{"compound": "spinel Ni2GeO4 (100) surface", "system": "atoms: as cut", "method": "r2SCAN+U+rVV10", "semilocal ionisation potential IP = E_vac − E_V [eV]": 6.86, "CBM depth below vacuum (semi-local functional) [eV]": 4.05}
{"compound": "Cu2BeSiTe4 (102) surface", "space_group": "I-4", "method": "r2SCAN+rVV10", "semilocal ionisation potential IP = E_vac − E_V [eV]": 4.94, "CBM depth below vacuum (semi-local functional) [eV]": 4.13}